r2SCAN+rVV10 gives ordered HgTe₀.₇₅S₀.₂₅ (P4̄m2) (remark: with most of the surface rearranged) an elongation of the equilibrium morphology of 1.15, a particle flatness (Wulff model) of 1, a percentage area of the main crystallographic form in the equilibrium habit of 56 %, a weighted surface energy of the Wulff shape of 0.22 J/m^2, an energy of formation of a 5 nm nanocrystal of -0.089 eV atom⁻¹ and a proportion of the equilibrium crystal habit covered by {001} faces of 26 %. r2SCANh predicts that Mg₄Ga₇AlSn₄N₁₆ (I4̄) has a magnetization M of 0.0 μB per atom. PBEsol gives Sc₄V₂₃FeGe₂₄ (C2) a bulk modulus of 156 GPa. HSE06, as a correction to r2SCAN+rVV10 predicts that the (010) facet of MgTeO₄ (P2/c) (remark: about 0.4 eV more on a face of like energy) has a HSE06 ionization potential of 8.47 eV and a depth of the HSE06 conduction band edge below the vacuum level at the most stable surface of 4.54 eV.